Simulation summary

Rb$_2$OsBr$_6$ (rubidium osmium bromide) [Fm$\bar{3}$m], (111) face, 11.9 Å thick by PBEsol => net magnetization 0.22 μB/atom
ordered W$_{0.5}$Mo$_{0.5}$ [P4/mmm], (110) face, 9.0 Å thick by WC (remark: doubtful) => density of states within about 0.2 eV of the Fermi energy 0.883 states/eV per atom
CsCl-type cesium bromide [Pm$\bar{3}$m], (110) face, 15.0 Å thick by PBEsol => ⟨d$_{NN}$⟩ 3.636 Å, height difference between the highest and lowest nuclei in the film 11.94 Å, closest atom–atom distance 3.617 Å
baddeleyite-type titanium dioxide, (001) face, 9.9 Å thick by HSE06 => calculated energy gap 4.35 eV; vs experiment: TiO2 (TiO2(B)): band gap 3.0 eV (n-type)
Li2MnV3O8 [R3] by PBEsol => largest atomic spin magnetic moment 4.028 μ_B
ScInO$_3$ (scandium indium oxide) [R32] by PBEsol (remark: doubtful: it includes the strain energy of another functional's geometry) => enthalpy of formation -2.62 eV atom⁻¹
ordered Ga$_{0.5}$Al$_{0.5}$As [Cm], neutral vacant As site (VAs) (site 2 of 4), 32-atom supercell under -0.8% (100) biaxial strain ({0001} of the parent hexagonal lattice), pure-element chemical potentials by PBEsol => ΔE$_f$ 3.31 eV
GaAl5As6 [C2/m] by PBE => closest atom–atom distance 2.627 Å
TaMo3S6Te2 [P-6m2], neutral Ta-on-Mo antisite (next to 6 Te), 36-atom cell by PBE+D3(BJ) (remark: doubtful) => density of states within about 0.4 eV of the Fermi energy 0.312 states/eV per atom
TaB [Cmcm], (001) surface, 7.9 Å film by WC (remark: doubtful: it includes the strain energy of another functional's geometry) => surface energy σ 3.75 J m-2
CdBe$_3$SSe$_3$ [R3m], neutral vacant Cd site (VCd), supercell size: 32 atoms by PBEsol => average outward displacement of the defect's nearest neighbors -0.235 Å, maximum change in position of a host atom 0.249 Å
CaCN2 [R-3m], (11-20) surface, 3.7 Å film by LDA => E$_{vac}$ − E$_{VBM}$ 5.54 eV
Fe$_2$PtNi intermetallic [C2/m], (010) face, 6.7 Å thick by PBE => density of states within about 0.2 eV of the Fermi energy 1.008 states/eV per atom, spin polarization near E$_F$ -57.42 %, largest atomic spin magnetic moment 3.027 μ_B
orthorhombic iridium monosilicide, (001) face, 9.4 Å thick by PBEsol => surface energy σ 2.49 J m-2
ScSbSe$_2$Te [R3m], 2D form, 1L by PBE+D3(BJ) => cleaving energy 0.56 J m-2
TaNb$_2$Ru$_9$ intermetallic [P$\bar{3}$m1], (0001) face, 20.0 Å thick by PW91 => density of states within about 0.2 eV of the Fermi energy 1.081 states/eV per atom
Sc3In2GaN6 [C2/m] by PBEsol => calculated energy gap 0.32 eV
ordered Ge$_{0.5}$Sn$_{0.5}$S$_{0.5}$Se$_{0.5}$ [R3m], (11$\bar{2}$0) face, 4.0 Å thick by r2SCAN => calculated energy gap 1.38 eV
Zn2SSe [R3m] by r2SCAN => calculated largest gap near E$_F$ 1.994 eV, calculated energy separation between the highest filled and lowest empty states 1.994 eV
InAlO3 [Cc] by RPBE => average electron effective mass 0.39 m_0
InGa4AlN6 [P3m1], neutral Ga vacancy (site 4 of 4), 36-atom cell by PBEsol (remark: doubtful: the moment doesn't fit the electron count, so bands are partly filled on this k-mesh) => net spin magnetisation per cell 2.125 μ_B, largest atomic spin magnetic moment 0.540 μ_B
CoPd2Ni [P4/mmm], Cu substituting for Co, 25% Cu by LDA => density of states within about 0.4 eV of the Fermi energy 1.397 states/eV per atom, spin polarization near E$_F$ -59.39 %, net spin magnetisation per cell 11.14 μ_B, largest atomic spin magnetic moment 1.976 μ_B
HfPtSe$_2$Te$_2$ [P3m1], Sb-for-Te substitution (SbTe) (next to 3 Pt), 1 in every 8 substituted by optB88-vdW (remark: doubtful: it includes the strain energy of another functional's geometry) => ΔE$_{sub}$ 0.55 eV
ordered Sn$_{0.5}$SiGe$_{1.5}$N$_4$ [Pm] by PBEsol => formation energy referenced to the P$\bar{6}$ phases of Sn$_3$Ge$_3$N$_8$ and Si$_3$Ge$_3$N$_8$ 56.53 meV atom⁻¹